crystal  space group  theory  energy of mixing from WB and NiB in the Cmcm structure [meV/atom]
NiWB2  Pm  RPA@r²SCAN  44.83